First-principles data

WTiMo2S8 (Imm2), +1.6% uniaxial strain along [001] | r²SCAN+D3(BJ) | largest Mo–ligand distance in the first coordination shell: 2.428 Å | mean transverse strain ε_trans: -0.294 %
orthorhombic CoIr2Mo (Ama2, #40), +1% uniaxial strain along [100] | r2SCAN | largest Mo–ligand distance in the first coordination shell: 2.762 Å | mean transverse strain ε_trans: -0.238 %
wolframite-type NiMoO4 (P2/c), -3% biaxial strain in the (001) plane | HSE06 | largest Mo–ligand distance in the first coordination shell: 2.108 Å | strain along the (001) plane normal: 2.397 %
monoclinic Re2Mo2S5TeSe2 (Pm, #6), +0.5% uniaxial strain along [100] | r²SCAN+D3(BJ) | largest Mo–ligand distance in the first coordination shell: 2.729 Å | mean transverse strain ε_trans: -0.085 %
orthorhombic Cu3Mo4 (Fmmm, #69) | r2SCAN | largest Mo–ligand distance in the first coordination shell: 3.031 Å
orthorhombic MoN (Pnma, #62), -2.4% uniaxial strain along [001] | r2SCAN | largest Mo–ligand distance in the first coordination shell: 2.205 Å | mean transverse strain ε_trans: 0.578 %
monoclinic MoW3Ge2Si6 (Pm, #6), +2% uniaxial strain along [010] | r2SCAN | largest Mo–ligand distance in the first coordination shell: 2.672 Å | mean transverse strain ε_trans: -0.248 %
orthorhombic Ni2Ru3Mo (Amm2, #38), +1% uniaxial strain along [100] | r2SCAN | largest Mo–ligand distance in the first coordination shell: 2.734 Å | mean transverse strain ε_trans: -0.261 %
orthorhombic Mo2TiWTe8 (Imm2, #44) | r²SCAN+rVV10 | largest Mo–ligand distance in the first coordination shell: 2.736 Å
NbV3Mo2Si2 (Pmm2), +0.5% uniaxial strain along [010] | r2SCAN | largest Mo–ligand distance in the first coordination shell: 2.948 Å | mean transverse strain ε_trans: -0.117 %
monoclinic Mo4MgCa3O16 (C2, #5) | r2SCAN (remark: doubtful: a label or description may not fit the structure that was computed) | largest Mo–ligand distance in the first coordination shell: 2.134 Å
monoclinic ReMoTiS6 (Cm, #8), +2.4% uniaxial strain along [100] | r²SCAN+D3(BJ) | largest Mo–ligand distance in the first coordination shell: 2.401 Å | mean transverse strain ε_trans: -0.616 %